Calculations on Ba3V2Se3S4 (P6_3) with r2SCAN + spin-orbit coupling yield a magnetic anisotropy constant K of 0.027 MJ/m³ and a MCA energy of 0.054 meV per magnetic atom.

With r2SCAN + spin-orbit coupling, we obtain for Zr2Fe2Co2GaAl (P-4m2) a magnetic anisotropy constant K of 0.12 MJ/m³ and a MCA energy of 0.021 meV per magnetic atom.

With r2SCAN + spin-orbit coupling, we obtain for the Ti-Nb-Fe compound Ti4NbFe (C2/m) a magnetic anisotropy constant K of 0.065 MJ/m³ and a MCA energy of 0.038 meV per magnetic atom.

With r2SCAN + spin-orbit coupling, we obtain for La3PN5 (I4/mcm) a magnetic anisotropy constant K of -0.012 MJ/m³ and a MCA energy of -0.0094 meV per magnetic atom.

With r2SCAN + spin-orbit coupling, we obtain for lanthanum chromium rhodium arsenide (La2CrRh3As4) (P-4m2) a magnetic anisotropy constant K of 0.75 MJ/m³ and a MCA energy of 0.89 meV per magnetic atom.

Calculations on the Ta-V-Co compound TaVCo (Imma) with r2SCAN + spin-orbit coupling yield a magnetic anisotropy constant K of 2.52 MJ/m³ and a MCA energy of 0.65 meV per magnetic atom.

With r2SCAN + spin-orbit coupling, we obtain for the Co-Ni-Pt compound Co5NiPt4 (Pmmm) a magnetic anisotropy constant K of 1.32 MJ/m³, a MCA energy of 0.18 meV per magnetic atom, an anisotropy field B_a of 2.9 T, a magnetic hardness parameter of 1.14 and an upper limit of the energy product of 255 kJ/m³.

With r2SCAN + spin-orbit coupling, we obtain for the V-Fe-Zn compound V2Fe3Zn2 (Cmmm) a magnetic anisotropy constant K of 0.27 MJ/m³ and a MCA energy of 0.032 meV per magnetic atom.

Calculations on chromium manganese boride (CrMnB3) (Cmcm) with r2SCAN + spin-orbit coupling yield a magnetic anisotropy constant K of 0.59 MJ/m³ and a MCA energy of 0.073 meV per magnetic atom.

Calculations on chromium nickel germanide (CrNiGe) (P-62m) with r2SCAN + spin-orbit coupling yield a magnetic anisotropy constant K of 0.12 MJ/m³ and a MCA energy of 0.031 meV per magnetic atom.

With r2SCAN + spin-orbit coupling, we obtain for Rb5CoO2Se (P4/mmm) a magnetic anisotropy constant K of -0.41 MJ/m³ and a MCA energy of -0.71 meV per magnetic atom.

Calculations on nickel palladium gold selenide (Ni3Pd2AuSe8) (R3m) with r2SCAN + spin-orbit coupling yield a magnetic anisotropy constant K of -0.012 MJ/m³ and a MCA energy of -0.0069 meV per magnetic atom.

Calculations on cesium copper vanadium chloride (CsCuVCl6) (C2) with r2SCAN + spin-orbit coupling yield a magnetic anisotropy constant K of 0.016 MJ/m³ and a MCA energy of 0.013 meV per magnetic atom.

With r2SCAN + spin-orbit coupling, we obtain for barium manganese arsenide (BaMn3As3) (P6_3/m) a magnetic anisotropy constant K of -1.07 MJ/m³ and a MCA energy of -0.35 meV per magnetic atom.

With r2SCAN + spin-orbit coupling, we obtain for Fe2Ni9Ir (P4/mmm) a magnetic anisotropy constant K of -5.25 MJ/m³ and a MCA energy of -0.40 meV per magnetic atom.

Calculations on LaSc2Fe9 (R-3m) with r2SCAN + spin-orbit coupling yield a magnetic anisotropy constant K of -0.67 MJ/m³ and a MCA energy of -0.084 meV per magnetic atom.

With r2SCAN + spin-orbit coupling, we obtain for the Ni-Pt compound Ni2Pt (I4_1/amd) a magnetic anisotropy constant K of 0.38 MJ/m³, a MCA energy of 0.044 meV per magnetic atom, an anisotropy field B_a of 1.4 T, a magnetic hardness parameter of 1.04 and an upper limit of the energy product of 89 kJ/m³.

Calculations on the V-Cr-Rh compound V3CrRh (C2/m) with r2SCAN + spin-orbit coupling yield a magnetic anisotropy constant K of 0.096 MJ/m³ and a MCA energy of 0.0098 meV per magnetic atom.

With r2SCAN + spin-orbit coupling, we obtain for barium manganese titanium oxide (Ba3MnTi2O8) (P-3m1) a magnetic anisotropy constant K of 0.0017 MJ/m³ and a MCA energy of 0.0023 meV per magnetic atom.

With r2SCAN + spin-orbit coupling, we obtain for LaCo4B (P6/mmm) a magnetic anisotropy constant K of -1.33 MJ/m³ and a MCA energy of -0.16 meV per magnetic atom. Measurements on LaCo4B (phase not stated) find a magnetic anisotropy constant of 0.65 MJ/m³ (6 K, K1).

With r2SCAN + spin-orbit coupling, we obtain for vanadium iron nickel silicide (VFeNiSi) (F-43m) a magnetic anisotropy constant K of -0.33 MJ/m³ and a MCA energy of -0.047 meV per magnetic atom.

With r2SCAN + spin-orbit coupling, we obtain for CrNi6Ga (P4/mmm) a magnetic anisotropy constant K of -0.23 MJ/m³.

With r2SCAN + spin-orbit coupling, we obtain for ScTi3Co4 (P4/mmm) a magnetic anisotropy constant K of -0.034 MJ/m³ and a MCA energy of -0.0059 meV per magnetic atom.

With r2SCAN + spin-orbit coupling, we obtain for La2FeAuC (P4/mmm) a magnetic anisotropy constant K of 3.66 MJ/m³ and a MCA energy of 2.5 meV per magnetic atom.